Simulation summary

The (11-20) surface of KRhTe2 [R3m] (10.2 Å film) was studied in DFT (LDA), where its work function Φ equals 3.80 eV.
Within DFT-r2SCAN, a BaSr2In3(101) slab [P4/mmm] (t_film = 7.7 Å) is found to have a work function Φ of 2.94 eV.
an Y3Au5(10-10) slab [P-62m] (t_film = 6.3 Å) was studied in DFT-PBEsol, where its work function Φ equals 3.59 eV.
a MgSc2Hf(10-10) slab [R-3m] (t_film = 4.6 Å) was studied in DFT-PBEsol, where its work function Φ equals 3.53 eV.